formula & space group & system & method & result \\
\hline
HfN & P63/mmc & +1.6% uniaxial strain along [0001] & PBE & density of states within about 0.2 eV of the Fermi level 0.286 states/eV per atom; energy relative to the unstrained cell 4.574 meV/atom; uniaxial stress, positive in tension 8.066 GPa \\
ZnMg2O3 & Immm & (001) biaxial strain, ε = +4.5% & PBE0@PBE & computed smallest direct gap 5.102 eV \\